DFT (PBEsol) gives HfMoN2 (No. 58) (+1% axial strain in the [010] direction) a d_max from N to its first coordination shell of 2.234 Å and a mean lateral strain ε_lat of -0.257 %.
DFT-LDA gives Ge2SiN4 (No. 6) (-1% axial strain in the [010] direction) a d_max from N to its first coordination shell of 1.857 Å and a mean lateral strain ε_lat of 0.211 %.
DFT (PBE) predicts that ordered Ga0.625Al0.375N (No. 8) ((001) plane strained biaxially by +1.2%) has a d_max from N to its first coordination shell of 1.993 Å and a relative change in the (001) interplanar spacing of -0.558 %.
r2SCAN meta-GGA gives YSc3InN5 (No. 44) a d_max from N to its first coordination shell of 2.389 Å.
PBE+D3(BJ) predicts that B8N6PAs (Pmm2) (at 1.5 GPa) has a d_max from N to its first coordination shell of 1.597 Å and a volume change of -4.151 %.
DFT (PBEsol) predicts that GeSi2N4 (No. 6) ((100) plane strained biaxially by -3%) has a d_max from N to its first coordination shell of 1.820 Å and a relative change in the (100) interplanar spacing of 2.374 %.
DFT (PBEsol) gives Hf4CN3 (No. 65) (+1.5% axial strain in the [010] direction) a d_max from N to its first coordination shell of 2.322 Å and a mean lateral strain ε_lat of -0.238 %.
rev-vdW-DF2 predicts that BN (Fmm2) (at 4 GPa) has a d_max from N to its first coordination shell of 1.445 Å and a volume change of -7.701 %.
DFT (PBEsol) gives Sc5AlN6 (No. 10) (-2% axial strain in the [001] direction) a d_max from N to its first coordination shell of 2.243 Å and a mean lateral strain ε_lat of 0.384 %.
DFT (PBE) gives In2GaAlN4 (Pm) (+3% biaxial strain in the (010) plane) a d_max from N to its first coordination shell of 2.248 Å and a relative change in the (010) interplanar spacing of -1.794 %.
r2SCAN meta-GGA predicts that Ti4V3N7 (No. 12) (+2% axial strain in the [100] direction) has a d_max from N to its first coordination shell of 2.191 Å and a mean lateral strain ε_lat of -0.544 %.
DFT (PBEsol) gives Ga2Al3NP4 (No. 8) ((100) plane strained biaxially by -0.5%) a d_max from N to its first coordination shell of 2.050 Å and a relative change in the (100) interplanar spacing of 0.357 %.
r2SCAN meta-GGA gives Ti2NbVN4 (Pmmm) (-1% biaxial strain in the (001) plane) a d_max from N to its first coordination shell of 2.178 Å and a relative change in the (001) interplanar spacing of 0.748 %.
DFT (PBEsol) gives ordered Sc0.625In0.25Ga0.125N (No. 8) (-0.75% axial strain in the [100] direction) a d_max from N to its first coordination shell of 2.335 Å and a mean lateral strain ε_lat of 0.157 %.
DFT (PBE) predicts that Ti4CN3 (No. 65) (+1.2% axial strain in the [001] direction) has a d_max from N to its first coordination shell of 2.153 Å and a mean lateral strain ε_lat of -0.261 %.
PBE+D3(BJ) predicts that AlNbN2Br2 (No. 6) ((100) plane strained biaxially by +1%) has a d_max from N to its first coordination shell of 1.998 Å and a relative change in the (100) interplanar spacing of -0.432 %.
r2SCAN meta-GGA predicts that Ta8CN7 (No. 6) (+3% axial strain in the [100] direction) has a d_max from N to its first coordination shell of 2.152 Å and a mean lateral strain ε_lat of -0.976 %.
DFT (PBE) predicts that ordered Sc0.75In0.25N (No. 12) (-0.75% axial strain in the [001] direction) has a d_max from N to its first coordination shell of 2.351 Å and a mean lateral strain ε_lat of 0.149 %.
DFT (PBEsol) predicts that AlBNAs (No. 25) has a d_max from N to its first coordination shell of 1.565 Å.
DFT (PBEsol) predicts that In5GaNAs5 (No. 8) (-1.5% axial strain in the [001] direction) has a d_max from N to its first coordination shell of 1.978 Å and a mean lateral strain ε_lat of 0.507 %.
DFT (PBEsol) predicts that VWN2 (No. 44) ((010) plane strained biaxially by +1%) has a d_max from N to its first coordination shell of 2.131 Å and a relative change in the (010) interplanar spacing of -0.463 %.
rev-vdW-DF2 predicts that AlBN2 (No. 51) (at p = 1.5 GPa) has a d_max from N to its first coordination shell of 1.538 Å and a volume change of -4.694 %.
DFT-LDA gives ordered Sc0.5In0.5N (No. 12) ((001) plane strained biaxially by +0.75%) a d_max from N to its first coordination shell of 2.324 Å and a relative change in the (001) interplanar spacing of -0.476 %.
DFT-LDA gives ordered Y3Sc0.5In0.5N4 (No. 12) (+1.2% axial strain in the [001] direction) a d_max from N to its first coordination shell of 2.442 Å and a mean lateral strain ε_lat of -0.270 %.